crystal & case & theory & remark & result \\
\hline
α-cristobalite SiO2(101) with a single-silanol density of 4.9 nm⁻² & reaction La-O-H* + Zr(NMe2)4 → La-O-Zr(NMe2)3* + HNMe2 (next cycle's ligand exchange; following O-H* + LaCp3 → O-La(C5H5)2* + CpH and then O-La(C5H5)2* + H2O → O-La(C5H5)(OH)* + CpH and then O-La(C5H5)(OH)* + H2O → O-La(OH)2* + CpH; the grafted La is bonded to two O and two OH of the surface), 1.63 nm² cell & r2SCAN+rVV10 & the starting surface has a lower form & post-reaction HOMO level of the slab relative to E_vac (any gaseous by-product removed) -4.75 eV; slab LUMO energy relative to vacuum after the reaction step (any gaseous product removed) -0.97 eV; μ_after − μ_before for the surface in this step (per cell, outward component, without any gaseous product) 0.54 e Å \\
hydroxylated monoclinic HfO2(-111), with 2.3 terminal OH and 2.3 bridging OH per nm² & reaction O-H* + O-AlMe2* → (O)2AlMe* + CH4 (later ligand exchange; following O-H* + AlMe3 → O-AlMe2* + CH4; the grafted Al is bonded to one O and one OH of the surface), 1.31 nm² cell & r2SCAN+rVV10 & - & post-reaction HOMO level of the slab relative to E_vac (any gaseous by-product removed) -6.78 eV; slab LUMO energy relative to vacuum after the reaction step (any gaseous product removed) -2.36 eV; μ_after − μ_before for the surface in this step (per cell, outward component, without any gaseous product) -0.13 e Å \\
F/Si(110) at a coverage of one F on every top-layer Si atom & etch step (*Si)SiF3 + F2(g) → *SiF + SiF4(g) (F2 breaking the last Si-Si back bond; once the site has reacted with 2 F2), 1.25 nm² cell & r2SCAN+rVV10 & its k-points omit Γ, so the gap may be too wide; may include the relief of strain in an etched pit & E_HOMO of the reacted slab (E_vac = 0, any gas product removed) -7.06 eV; lowest unoccupied energy level of the slab relative to vacuum after the reaction step and removal of any gaseous product -5.06 eV \\
β-Si3N4(0001) with 6.0 NH2 and 6.0 NH per nm² & etch step (*N)2SiF2 + HCl(g) + NH3(g) → (*N)SiClF2 + *NH + NH3(g) (HCl breaking the Si-N back bond, with NH3 as the proton's relay; once the site has reacted with 1 HF; the site also has a dative bond to *NH2), 1.50 nm² cell & r2SCAN+rVV10 & - & HOMO level of the slab before the etch step (E_vac = 0) -4.59 eV; E_LUMO − E_vac of the slab before reaction -0.72 eV \\